{"compound": "In3Sr2", "space_group": "C2/m, #12", "system": "Pb dopant on an In site (site 1 of 3), 1 in 18", "method": "HSE06", "density of states within about 0.4 eV of the Fermi level [states/eV per atom]": 0.567}
{"compound": "Al5Mo", "space_group": "R-3c, #167", "system": "vanadium dopant on a Mo site, 1 in 8", "method": "r2SCAN+SOC", "density of states within about 0.4 eV of the Fermi level [states/eV per atom]": 0.236}
{"compound": "HfN4Ti3", "space_group": "Pmmm, #47", "method": "mBEEF", "density of states within about 0.4 eV of the Fermi level [states/eV per atom]": 0.390}
{"compound": "Ir3Si", "space_group": "I4/mcm", "system": "Bi substituting for Si, 12.5% Bi", "method": "PBEsol", "remark": "doubtful: the average over energy may be far from the value at the Fermi level itself, and can even change the other way", "density of states within about 0.4 eV of the Fermi level [states/eV per atom]": 0.566}
{"compound": "InLa4Te3", "space_group": "I4/mmm, #139", "method": "HSE12s", "density of states within about 0.4 eV of the Fermi level [states/eV per atom]": 0.348}
{"compound": "Ni5InP", "space_group": "P4/mmm", "system": "S substituting for P, 1 in 4", "method": "r2SCAN", "remark": "doubtful: the average over energy may be far from the value at the Fermi level itself, and can even change the other way", "density of states within about 0.4 eV of the Fermi level [states/eV per atom]": 0.406}
{"compound": "CrZn6", "space_group": "I4/mmm, #139", "system": "Ni dopant on a Zn site (site 1 of 2), 1 in 24", "method": "r2SCAN+rVV10", "density of states within about 0.4 eV of the Fermi level [states/eV per atom]": 0.361, "spin polarisation near the Fermi level [%]": 1.29, "net spin moment of the cell [μB]": 0.919, "largest spin moment on one atom [μB]": 3.065}
{"compound": "Fe11Si5", "space_group": "Pm-3m", "system": "Mo substituting for Fe (next to 3 Fe and 5 Si), 1 in 22", "method": "HSE06", "remark": "doubtful: the cells may differ in a second way, such as a distortion that only some of them made, so their differences needn't come from the stated change", "density of states within about 0.4 eV of the Fermi level [states/eV per atom]": 0.299, "spin polarisation near the Fermi level [%]": -31.07, "net spin moment of the cell [μB]": 53.29}